| Formula | Case | Functional | Remark | 1σ of the Zn 2p CLS (N = 6 sites with Zn as that atom) [eV] |
|---|---|---|---|---|
| In-Ga-Zn oxide (amorphous, 3:1:1 metal atomic ratio) | metal atom (of those within 4 Å) whose 1s level changes most at interstitial H (charge +1) | LAK ΔSCF on r2SCAN geometries | not checked against measurements; a learned potential made the glass; some sites include a lasting rearrangement of the glass | 0.08 |